antipolar orthorhombic (Pbca) ZrO2 with Ce on 6.25% of the cation sites, clamped to the polar phase's (001) plane at +2% biaxial strain, in its own lowest orientation, one quasi-random Zr30Ce2O64 cell; LDA (remark: not checked against measurements); shortest lattice parameter of the pseudocubic cell: 4.931 Å; length of the middle pseudocubic axis: 5.144 Å; pseudocubic long-axis length: 5.334 Å
gaseous triplet Pt((CH3)3CNH)F5; ωB97X-D3(BJ) (remark: a species has a lower, rearranged form; a species is a high-lying triplet, not what would really form); electric dipole magnitude: 9.45 D